First-principles data

reaction Cu(CH3CH(CH2)CH3)* + H* → Cu* + CH3CH(CH3)CH3* on Al/Cu-terminated η2-CuAl(001) (axes b < c < a) | optB88-vdW//rev-vdW-DF2 (remark: this method puts whole depositions too far uphill) | ΔE of reaction with adsorbates at infinite separation 0.04 eV
interstitial O in amorphous Ga-Zn-O with an Ga/Zn atomic ratio of 1/2, at a site where it rests at charge 0 as a peroxide ion, with O bonded to Ga at 1.97 Å, Zn at 2.29 Å, and O bonded to Zn at 2.05 Å, Ga at 2.11 Å, Zn at 2.21 Å, Fermi level at the conduction band minimum, against ½O2 | r²SCAN (remark: a learned potential made the glass; not checked against measurements, and a related check on crystals missed; a single hole may be bound too weakly; one site in one model) | E_form, charge state -1 -0.36 eV
In-Ga-O in the amorphous phase (In:Ga at. ratio 1:1), Ga atom (bonded to 4 O; 2.94 Å from the defect) at an O vacancy with one H 4.3 Å away (charge -1; as H on metal; the missing O was bonded to 1 In and 2 Ga; the metals nearest to the vacant site are Ga at 1.6 Å, Ga at 1.7 Å, In at 1.8 Å, Ga at 2.7 Å and Ga at 4.2 Å) | HSE06 on r²SCAN geometries (remark: such values missed their lab check; a learned potential made the glass; metals trap two of the electrons, and in HSE06 such forms are almost never as stable as charge +1) | ⁷¹Ga quadrupolar coupling constant C_Q 10.2 MHz
AlN(000-1) covered with H, neutral Sc atom on Al's site, 3/4 of top-layer atoms capped by H, 1.00 nm² supercell | HSE06-D3(BJ)//r²SCAN+rVV10 (remark: its k-points omit Γ, so the gap may be too wide) | calculated gap between the highest occupied and lowest unoccupied slab levels, with Sc in the sixth atomic layer 3.80 eV | highest occupied level of the slab (with Sc in the sixth atomic layer, relative to vacuum) -4.53 eV | lowest unoccupied level of the slab (with Sc in the sixth atomic layer, relative to vacuum) -0.73 eV
germanium-I, complex formed by a substitutional B impurity and a substitutional P impurity, at the measured lattice, charge 0, C3v symmetry, atom: the defect's B, with 1 P and 3 Ge as neighbours | r²SCAN | on-site force constant along the stiffest axis (all other atoms fixed) 10.3 eV/Å² | intermediate principal value of the onsite force-constant tensor Φii (all other atoms clamped) 10.3 eV/Å² | smallest eigenvalue of the on-site force-constant matrix with all other atoms held fixed 9.12 eV/Å²
slab model of the antipolar orthorhombic Pbca ZrO2 (001) surface (free-standing, 6 cation layers), hkl in the 10.1 × 5.3 × 5.1 Å cell setting, 2 HF/53 Å² adsorbed on each face | LDA on r²SCAN+rVV10 geometries (remark: not checked against measurements; the bare film is only metastable) | total-energy change on adsorption per HF added to the pristine slab (negative if stabilizing) -2.863 eV
bixbyite yttrium oxide, complex formed by Y-site Ca and an O monovacancy, charge -1, on the Y site with 6 O at 2.28 Å, atom: Y with 5 O at 2.22 to 2.37 Å, 2.3 Å from the defect | r²SCAN (remark: leaves out electrons in basins with no nucleus) | net Bader charge on Y in the ground state 1.79 e | change in Y Bader charge relative to the perfect crystal -0.41 e
InGaZnO4 quenched into the amorphous state at 3 K ps⁻¹, O atom (bonded to 1 In, 1 Ga and 1 Zn; 2.50 Å from the defect) at an O vacancy (charge +2; the missing O was bonded to 1 In, 1 Ga and 1 Zn; nearest metals In at 2.1 Å, Ga at 2.4 Å, Zn at 2.7 Å, Ga at 3.6 Å and Ga at 3.7 Å) | r²SCAN (remark: such values missed their lab check; a learned potential made the glass; includes a lasting rearrangement of the glass) | ¹⁷O quadrupolar coupling constant C_Q 5.14 MHz | quadrupolar asymmetry 0.46